Computed values

Formula; Case; Functional; Remark; Result
normal Ge–Ge bond carrying 2 additional H atoms close to the interface of GeO2 on Ge(001); z = 1.1 Å into Ge, with z = 0 at interface 1; TASK; "one site in one model; a metastable level in HSE06; the passivant doesn't stay bonded at the defect; its depth differs with its charge; the same calculation in HSE06 missed its lab check"; +2/+1 CTL with respect to the VBM of Ge 0.25 eV
a Ge vacancy near the interface of SiO2 on Ge(001); 7.7 Å into the Ge from interface 1, at a site bonded to 4 Ge; HSE06; "one site in one model; one charge is only metastable; not converged with the cell's size; this method missed its lab check"; "+1/0 CTL with respect to the VBM of Ge -0.32 eV; trap depth below the Ge conduction band, +1/0 transition 0.99 eV; thermodynamic transition level ε(+1/0) relative to the valence band maximum of amorphous SiO2 3.08 eV; conduction band minimum of amorphous SiO2 minus the (+1/0) charge transition level 4.39 eV; 0/-1 CTL with respect to the VBM of Ge -0.03 eV; trap depth below the Ge conduction band, 0/-1 transition 0.70 eV"
germanium vacancy (V_Ge) in the vicinity of the Ge(001)-Al2O3 interface; on the Ge side, 7.6 Å from interface 1 (Al2O3 on the top (001) face of Ge), site with 4 Ge nearest neighbors; HSE06; "one site in one model; a nearby site is lower; a lower state of another sort isn't counted; not converged with the cell's size; this method missed its lab check"; "-2/-3 CTL with respect to the VBM of Ge 0.62 eV; trap depth below the Ge conduction band, -2/-3 transition 0.05 eV; thermodynamic transition level ε(-2/-3) relative to the valence band maximum of amorphous Al2O3 2.90 eV; conduction band minimum of amorphous Al2O3 minus the (-2/-3) charge transition level 2.54 eV"
interstitial O near the interface of HfO2 on Ge(001); 0.5 Å into the Ge from interface 1, the upper (001) face of Ge against HfO2, bonded to 2 Ge at charge +2, bonded to 1 Ge + 1 Hf at charge -2; TASK; "one site in one model; one charge is only metastable; includes a wider rearrangement of the stack; the defect moves or rebonds away from this site; not converged with the cell's size; its depth differs with its charge; the same calculation in HSE06 missed its lab check"; 0/-1 CTL with respect to the VBM of Ge 1.19 eV